{"formula": "Al3PSb2", "sg": "I-4m2", "case": "at 1.5 GPa", "xc": "LAK", "theoretical band gap [eV]": 1.4}
{"formula": "tetragonal Co2HfSi2", "sg": "I4/mmm", "xc": "vdW-DF3-opt2", "density of states within about 0.2 eV of the Fermi level [states/eV per atom]": 0.537}
{"formula": "monoclinic W2Nb2S4TeSe3", "sg": "Pm", "xc": "LAK", "remark": "doubtful: it includes the strain energy of another functional's geometry", "energy of formation [eV per atom]": -0.8}
{"formula": "B3N2As", "sg": "R32", "xc": "rev-vdW-DF2", "lowest optical phonon at the zone centre (negative if imaginary) [cm⁻¹]": 20.51}